Crystal, Symmetry, Theory, Result
W₂CoPtNi₂, "P4mm, #99", DFT-LDA, single-crystal elastic constant C13 230.3 GPa; single-crystal elastic constant C33 384.6 GPa; single-crystal elastic constant C44 160.8 GPa; largest local magnetic moment (spin contribution) 0.680 Bohr magnetons; magnetocrystalline anisotropy energy E_MCA (positive favors an easy axis) -0.029 meV/atom; K_MCA (> 0 for an easy axis) -0.365 MJ/m³
LiAg₂TaSe₄, "P4̄2m, #111", AM05, single-crystal elastic constant C13 5.34 GPa; single-crystal elastic constant C33 28.35 GPa; single-crystal elastic constant C44 4.34 GPa; Poisson's ratio (Hill) 0.293
CaCoNi3O8, R-3m, DFT (PBEsol), single-crystal elastic constant C13 44.66 GPa; single-crystal elastic constant C33 110.5 GPa; single-crystal elastic constant C44 24.52 GPa; largest local magnetic moment (spin contribution) 0.219 Bohr magnetons; Poisson's ratio (Hill) 0.304; longitudinal sound speed in the polycrystalline material 5.986 km s⁻¹
Zr₂MoAu, "P4/mmm, #123", DFT (PBEsol), single-crystal elastic constant C13 118.5 GPa; single-crystal elastic constant C33 194.7 GPa; single-crystal elastic constant C44 37.59 GPa; Poisson's ratio (Hill) 0.371; longitudinal sound speed in the polycrystalline material 4.479 km s⁻¹; polycrystalline transverse sound velocity 2.030 km s⁻¹